First-principles data

PBEsol gives Pd9CdIn2 [P-3m1] a DOS near E_F (about ±0.4 eV) of 0.838 states/eV per atom, a G_VRH of 40.50 GPa, a polycrystalline Young's modulus (Hill) of 112.6 GPa, a maximum phonon frequency at Γ (simulation cell) of 205.7 1/cm, an enthalpy of mixing ΔH_mix from the Pm-3m end members Pd3In and Pd3Cd of 1.800 meV per atom and a Poisson's ratio (Voigt–Reuss–Hill average) of 0.390. PBEsol predicts that AsCs2K2Mg4Sb3 [I4mm] has an atomic volume of 32.5 A^3/atom.